[r2SCAN+rVV10] orthorhombic CsO(010) with a rhombohedral Sb2Te3(0001) overlayer: ideal work of separation (W_sep) = 0.400 J/m², smallest cross-interface atomic separation = 3.55 Å, interfacial dipole = 1.80 eV
[r2SCAN+rVV10] cubic BaSnO3(110) with a cubic HfO2(110) overlayer: ideal work of separation (W_sep) = 2.21 J/m², smallest cross-interface atomic separation = 2.03 Å, interfacial dipole = -0.234 eV
[r2SCAN+rVV10] rhombohedral Al2O3(0001) with a rhombohedral KPrS2(0001) overlayer: ideal work of separation (W_sep) = 0.718 J/m², smallest cross-interface atomic separation = 2.48 Å, interfacial dipole = -2.28 eV
[r2SCAN+rVV10] Ruddlesden-Popper Ca3Ti2O7(100) with a fcc Al(100) overlayer (remark: this method failed a lab check: work of separation): ideal work of separation (W_sep) = 1.53 J/m²
[r2SCAN+rVV10] GaSe(0001) (P63/mmc) with a monoclinic PrCuS2(001) overlayer: ideal work of separation (W_sep) = 0.260 J/m², smallest cross-interface atomic separation = 3.22 Å, interfacial dipole = 0.129 eV
[r2SCAN+rVV10] fcc Cu(100) with a tetragonal Nb5Si3(100) overlayer, lattice match 2: ideal work of separation (W_sep) = 3.67 J/m², smallest cross-interface atomic separation = 2.31 Å, contact potential difference Φ(Nb5Si3) − Φ(Cu) = -0.0850 eV
[r2SCAN+rVV10] film of Au(111) on K-terminated cubic perovskite-structured KMgF3(001) (remark: this method failed a lab check: a work of adhesion's change between two substrates): separation work = 0.350 J/m², W_ad (capped at 2γ_metal) = 0.353 J/m², contact angle (CA) = 135 degrees
[r2SCAN+rVV10] rhombohedral Al2O3(0001) with an antifluorite K2Te(111) overlayer: ideal work of separation (W_sep) = 0.789 J/m², smallest cross-interface atomic separation = 2.59 Å, interfacial dipole = -1.47 eV
[r2SCAN+rVV10] R-3m HgIn(01-12) on Fm-3m Ni(100): ideal work of separation (W_sep) = 2.84 J/m², smallest cross-interface atomic separation = 2.57 Å, contact potential difference Φ(HgIn) − Φ(Ni) = -1.04 eV
[r2SCAN+rVV10] cubic ZnAl2O4(110) with a WC-type ZrTe(10-10) overlayer (remark: this method failed a lab check: work of separation): ideal work of separation (W_sep) = 0.736 J/m²
[r2SCAN+rVV10] P63/mmc Ru(0001) on P42/nmc ZrO2(101) (remark: this method failed a lab check: work of separation): ideal work of separation (W_sep) = 1.65 J/m²
[r2SCAN+rVV10] hexagonal Zr5Al3C(10-10) with a hexagonal TaS2(0001) overlayer: ideal work of separation (W_sep) = 2.13 J/m², smallest cross-interface atomic separation = 2.21 Å, contact potential difference Φ(TaS2) − Φ(Zr5Al3C) = 1.41 eV
[r2SCAN+rVV10] Fm-3m NiO(100) on F-43m InP(100): ideal work of separation (W_sep) = 1.05 J/m², smallest cross-interface atomic separation = 2.21 Å, interfacial dipole = -0.216 eV
[r2SCAN+rVV10] tetragonal CuAlS2(110) with a tetragonal ZrO2(100) overlayer: ideal work of separation (W_sep) = 1.76 J/m², smallest cross-interface atomic separation = 1.83 Å, interfacial dipole = -2.94 eV
[r2SCAN+rVV10] fcc Cu(100) with a cubic ZrRu(100) overlayer, lattice match 3: ideal work of separation (W_sep) = 3.50 J/m², smallest cross-interface atomic separation = 2.38 Å, contact potential difference Φ(ZrRu) − Φ(Cu) = -0.700 eV
[r2SCAN+rVV10] P63/mmc C(0001) on I4/mmm KAgO(110) (remark: this method failed a lab check: work of separation): ideal work of separation (W_sep) = 0.332 J/m²
[r2SCAN+rVV10] cubic YB6(111) with a hexagonal Mg(0001) overlayer: ideal work of separation (W_sep) = 1.22 J/m², smallest cross-interface atomic separation = 2.36 Å, contact potential difference Φ(Mg) − Φ(YB6) = -0.310 eV
[r2SCAN+rVV10] orthorhombic FeAl6(001) with a bcc Li(110) overlayer, lattice match 2: ideal work of separation (W_sep) = 1.88 J/m², smallest cross-interface atomic separation = 2.57 Å, contact potential difference Φ(Li) − Φ(FeAl6) = -1.16 eV
[r2SCAN+rVV10] film of TiN(001) on TaN-terminated TaN(11−21) (ε-TaN type): separation work = 2.59 J/m², W_ad (capped at 2γ_metal) = 2.59 J/m², contact angle (CA) = 63.0 degrees, interfacial separation = 2.17 Å
[r2SCAN+rVV10] R-3m Y2C(0001) on R3m InGaZnO4(11-20) (remark: this method failed a lab check: work of separation): ideal work of separation (W_sep) = 3.16 J/m²
[r2SCAN+rVV10] I-4 Hg2GeSe4(001) on F-43m GaAs(110), fit 2: ideal work of separation (W_sep) = 0.398 J/m², smallest cross-interface atomic separation = 2.41 Å, interfacial dipole = -0.564 eV
[r2SCAN+rVV10] α-MoB(001) with a tetragonal Sn(101) overlayer, lattice match 2: ideal work of separation (W_sep) = 2.14 J/m², smallest cross-interface atomic separation = 2.47 Å, contact potential difference Φ(Sn) − Φ(MoB) = -0.233 eV
[r2SCAN+rVV10] rhombohedral MgAl2Se4(0001) with a fluorite CaF2(111) overlayer, lattice match 2: ideal work of separation (W_sep) = 0.199 J/m², smallest cross-interface atomic separation = 3.09 Å, interfacial dipole = 0.126 eV
[r2SCAN+rVV10] P63/mmc Tm(10-10) on I41/a BaMoO4(101) (remark: this method failed a lab check: work of separation): ideal work of separation (W_sep) = 4.44 J/m²
[r2SCAN+rVV10] Fm-3m NbN(100) on Fd-3m Ge(100) (remark: this method failed a lab check: work of separation): ideal work of separation (W_sep) = 1.49 J/m²
[r2SCAN+rVV10] zinc-blende AlSb(110) with a L12 VIr3(110) overlayer (remark: this method failed a lab check: work of separation): ideal work of separation (W_sep) = 3.27 J/m²
[r2SCAN+rVV10] film of Pt(111) on lithium metasilicate-structured Li2SiO3(100) (remark: this method failed a lab check: a work of adhesion's change between two substrates): separation work = 0.590 J/m², W_ad (capped at 2γ_metal) = 0.595 J/m², contact angle (CA) = 136 degrees
[r2SCAN+rVV10] orthorhombic Au2O3(010) with a cubic GaN(110) overlayer: ideal work of separation (W_sep) = 2.23 J/m², smallest cross-interface atomic separation = 1.47 Å, interfacial dipole = -1.16 eV
[r2SCAN+rVV10] rhombohedral Ni3S2(10-11) with a hexagonal Mg(0001) overlayer: ideal work of separation (W_sep) = 1.55 J/m², smallest cross-interface atomic separation = 2.43 Å, contact potential difference Φ(Mg) − Φ(Ni3S2) = -0.857 eV
[r2SCAN+rVV10] orthorhombic SrCaSn(100) with a cubic LuPd(110) overlayer (remark: this method failed a lab check: work of separation): ideal work of separation (W_sep) = 1.22 J/m²
[r2SCAN+rVV10] bilayer of RuOCl2: work of adhesion (W_ad) = 0.270 J/m², shear stiffness = 32.9 GPa/nm, interlayer gap between outermost atomic planes = 2.43 Å
[r2SCAN+rVV10] Fd-3m La2Zr2O7(110) on I-42d CuAlTe2(110): ideal work of separation (W_sep) = 0.599 J/m², smallest cross-interface atomic separation = 1.73 Å, interfacial dipole = -1.16 eV